Calculated properties

At the HISS level, a Nb_V center (site 1 of 2) in orthorhombic Cr5V3 [Cmmm, #65] (1/12 substitution) (remark: doubtful: it relaxed to a cell whose proportions differ from the given one's by over 8%) shows a density of states within about 0.4 eV of the Fermi level of 0.496 states/eV per atom.
At the r²SCAN level, a Re_Ti center in trigonal TiSi2 [P3212, #153] (1/9 substitution) shows a density of states within about 0.4 eV of the Fermi level of 0.321 states/eV per atom.
At the HSE06 level, a V_Sr^{0} center in tetragonal Rh2Mg2Sr [P4/mbm, #127] (30 atoms/cell) shows a density of states within about 0.4 eV of the Fermi level of 0.361 states/eV per atom.
According to v2-sregTM, a neutral La vacancy in LaMn2BSi2 [P4/mmm] (24-atom cell) has a density of states within about 0.4 eV of the Fermi level of 0.455 states/eV per atom, a spin polarisation near the Fermi level of -15.50 %, a net spin moment of the cell of 7.662 μB and a largest spin moment on one atom of 1.121 μB.
At the HSEsol level, a neutral Y vacancy in YZnIn6 [P4/mmm] (32-atom cell) shows a density of states within about 0.4 eV of the Fermi level of 0.413 states/eV per atom.
At the HSE06 level, a Mo_Fe center (site 2 of 4) in monoclinic Co3Fe5B8 [Cm, #8] (1/10 substitution) shows a density of states within about 0.4 eV of the Fermi level of 0.240 states/eV per atom, a spin polarisation near the Fermi level of -22.54 %, a net spin moment of the cell of 26.86 μB and a largest spin moment on one atom of 2.718 μB.
According to r2SCAN+rVV10, trigonal Sn3Ge2Se10 [P-3m1, #164] (remark: doubtful: it relaxed to a cell whose proportions differ from the given one's by over 8%) has a density of states within about 0.4 eV of the Fermi level of 0.179 states/eV per atom.
According to LDA, orthorhombic Sn4IrLi [Fmmm, #69] has a density of states within about 0.4 eV of the Fermi level of 0.245 states/eV per atom.